DFT results

| compound | system | functional | remark | result |
|---|---|---|---|---|
| Li in contact with InGaP2(001) | - | r2SCAN with HSE06 band edges | this method failed a lab check: a barrier's change between two contacts on one III–V crystal; this method failed a lab check: a barrier's change between two nitrides or other such compounds on Si or Ge | Schottky barrier Φ_n 0.08 eV; Schottky barrier Φ_p 1.66 eV |
| orthorhombic PbBr2(100) on top of cubic CdSe(110) | - | r2SCAN+rVV10 with HSE06 band edges | - | band offset VBM(PbBr2) − VBM(CdSe) -1.40 eV |
| film of Pd(001) on ilmenite-structured MgTiO3(10−14) | - | r2SCAN+rVV10 with HSE06 band edges | - | Schottky barrier Φ_n 1.78 eV |
| largely disordered Ba3Ir on amorphous ZrO2 with 2 O/nm² between them | - | DFT-r2SCAN | a learned potential made the glass; this method failed its lab check | eWF 3.274 eV |
| tetragonal AlInAs2(100) [zincblende (110)] with a cubic HfB12(110) overlayer | - | r2SCAN+rVV10 | - | shortest interfacial contact distance 2.06 angstrom; interface dipole potential 0.19 eV |
| TaW/a-Al2O3 interface | - | DFT-r2SCAN | a learned potential made the glass; this method failed a lab check: effective work function on HfO₂ | eWF 3.752 eV |
| cubic Ti3AlN(110) with a hexagonal MnBi(10-10) overlayer | - | r2SCAN+rVV10 | - | work of separation 2.77 J m-2; shortest interfacial contact distance 2.83 angstrom; Φ(MnBi) − Φ(Ti3AlN) 0.94 eV |
| Fm-3m CaF2(110) on P-4m2 Si3Ge(112) [diamond structure (110)] | - | r2SCAN+rVV10 with HSE06 band edges | - | band offset VBM(CaF2) − VBM(Si3Ge) -6.83 eV; band offset CBM(CaF2) − CBM(Si3Ge) 1.84 eV |
| VH2 in contact with 6H-SiC(0001) | - | DFT-r2SCAN | - | interfacial energy per unit area (γ_int) 0.81 J m-2 |
| Te_Si substitutional impurity at the PtSi(110)∥Si(111) interface | areal density 1.3 × 10¹⁴ cm⁻² | DFT-HSE06 | an idealized interface; the same calculation in r2SCAN failed its lab check | electron injection barrier at the contact 0.50 eV; SBH for holes 0.65 eV |
| film of Ca(111) on In2O3(110) (bixbyite type) | - | r2SCAN+rVV10 | the interface didn't stay intact | film–substrate separation -1.10 angstrom |
| a-Zr0.9La0.1O1.95 on 4H-SiC | - | dielectric-dependent PBE0 | a learned potential made the glass | computed gate dielectric bandgap 5.563 eV |
| NiSi2 in contact with 6H-SiC(000-1) | - | DFT-r2SCAN | - | interfacial energy per unit area (γ_int) 1.59 J m-2 |
| PtSeS/In2Se3-tet van der Waals heterostructure | - | r2SCAN+rVV10 | - | areal binding energy 13.09 meV Å⁻²; interfacial distance 3.388 angstrom; interface dipole energy 0.12 eV |
| ZrSi2 on Si(110), with segregated P | - | DFT-r2SCAN | - | interfacial energy per unit area (γ_int) 1.03 J m-2 |
| Au2Ga on AlGaAs2(001) | - | r2SCAN with HSE06 band edges | this method failed its lab check | Schottky barrier Φ_n 1.09 eV; Schottky barrier Φ_p 0.65 eV |